Computed values

| crystal | symmetry | system | method | remark | result | expt. |
|---|---|---|---|---|---|---|
| KLi3H4Se4 | P2 | - | r2SCAN meta-GGA | - | cell volume per atom 21.0 Å³/atom | - |
| tetragonal SrRhIrGe2 | I-4m2 | +1.5% biaxial strain in the (110) plane, other dimensions held | HSE06 hybrid DFT | - | calculated band gap 0.00 eV | - |
| rhombohedral MgVBr6 | R-3 | - | PBEsol+DMFT | - | calculated band gap 0.00 eV | - |
| tetragonal BaSnZrTiO6 | P4mm | - | SevenNet-0 (machine-learned potential) | without LO-TO splitting | highest phonon wavenumber at q = 0 (without LO–TO splitting) 800 1/cm | - |
| tetragonal NaLaPb2O6 | P4/mmm | - | r2SCAN meta-GGA | - | calculated density 7.450 g/cm3; average nearest-neighbor distance ⟨dNN⟩ 2.274 Å; unit cell dimension a 4.173 Å; lattice parameter c 8.607 Å; avg. NN distance at the Pb site (6 neighbors) 2.137 Å | - |
| rhombohedral ordered SnS0.5Se0.5 | R3m | on the lattice of Ge2SSe | rVV10 | - | bulk modulus K 49 GPa | - |
| Zr2FeN | P63/mmc | - | GGA-PBEsol | doubtful | MAE (positive for easy axis) -0.047 meV per atom; K_MCA (> 0 for an easy axis) -0.529 MJ/m³ | - |
| cubic VRu2Zn | Fm-3m | - | MACE-MPA-0 (machine-learned potential) | - | cell volume per atom 13.7 Å³/atom | - |
| orthorhombic CaVSe3 | Pnma | - | HSE06 hybrid DFT | - | heat of formation -1.27 eV/atom | - |
| InSe | I4/mmm | - | RPA@r2SCAN | doubtful: it includes the strain energy of another functional's geometry | heat of formation -0.57 eV/atom | InSe (phase not stated): formation enthalpy -28 kcal/mol (298 K) |
| orthorhombic In2Al3P3S3 | Pmm2 | - | HSE06 hybrid DFT | - | calculated band gap 2.38 eV | - |
| triclinic HgGaCl4 | P-1 | - | CHGNet 0.3.0+D3(BJ) (machine-learned potential) | - | cell volume per atom 27.0 Å³/atom | - |
| monoclinic W2Co2NiRh | C2 | +1.6% biaxial strain in the (001) plane | SG4 | - | density of electronic states g(E) within roughly 0.2 eV on either side of the Fermi level 1.068 states/eV per atom | - |
| Fe2PtNiN | P4/mmm | at 10 GPa | GGA-PBEsol | - | transverse sound velocity vt of the polycrystalline aggregate 3.096 km/s; elastic Debye temperature θD 472.2 K | - |
| monoclinic Ba2CuAuAs2 | C2/m | - | GGA-PBEsol | - | cell volume per atom 25.5 Å³/atom | - |
| cubic ordered K0.5Rb0.5UO3 | Fm-3m | - | GGA-PBEsol | - | net magnetic moment μ 0.20 Bohr magnetons per atom | - |